Compound; Space group; System; Functional; Formation energy [eV]
SrTcO3; Imma, #74; neutral strontium vacancy, 30-atom host supercell, chemical potentials taken from the elemental phases; DFT (r2SCAN); 4.6
ScRhNi4; F-43m; neutral Sc-on-Rh antisite, 24-atom cell, from the pure elements; DFT (r2SCAN); -1.5
NbIr2Rh; P4/mmm; neutral Ir-on-Nb antisite, 32-atom cell, from the pure elements; DFT-PBEsol; 3.3
UNi2Al3; Cmmm; neutral Ni-on-U antisite, 36-atom cell, from the pure elements; SevenNet-0 (machine-learned potential); 1.2